We ran DFT-PBEsol on N diffusion along the Ru(0001)/Ti-terminated TiN(111) coincidence interface (16:13 coincidence cell, rotation angle 13.9°, TiN strained by 0.3% and 0.3%) (remark: the same calculation in r2SCAN missed its lab check; an idealized interface) and found that its relative energy of substitutional N, referenced to the most stable N state there is 2.01 eV and its relative energy of interstitial N, referenced to the most stable N state there is 0.00 eV. When N diffusion along the Σ5 (210)[001] symmetric tilt grain boundary in fcc Au is calculated with DFT-PBEsol (remark: the same calculation in r2SCAN missed its lab check), the relative energy of substitutional N, referenced to the most stable N state there is 0.08 eV and the relative energy of interstitial N, referenced to the most stable N state there is 0.00 eV.